DFT results

1. SnPd(110) surface (space group Pnma, #62), thickness t = 8.3 Å: HSE (remark: doubtful: it includes the strain energy of another functional's geometry) surface energy per unit area 1.16 J/m2
2. ScCsS2(11-20) surface (space group R3m, #160), thickness t = 13.4 Å: HSE calculated band-gap energy 2.85 eV
3. Ba2VSe3S (space group P21): HSE net magnetization 0.14 μB per atom
4. Ga2Pd4YCa (space group P-6m2, #187), neutral Y_Ga center, periodic cell with 32 atoms: MN12-SX density of states N(E) averaged over approximately E_F ± 0.4 eV 0.393 states/eV per atom
5. monoclinic silver(I) carbonate, Pt_Ag center, 1-in-12 replacement: HSE calculated energy gap between occupied and unoccupied states 1.175 eV, net magnetic moment of the simulation cell (spin only) 1 μ_B, maximum local spin moment 0.485 μ_B
6. InPd6YGd (space group P3m1, #156): MACE-MPA-0 (machine-learned potential) average volume per atom 19.4 Å3/atom
7. CuNiRu (space group P3m1, #156): HSE density of states N(E) averaged over approximately E_F ± 0.4 eV 0.728 states/eV per atom
8. LiRbO(110) surface (space group Pnma, #62), thickness t = 9.2 Å: HSE IP 2.83 eV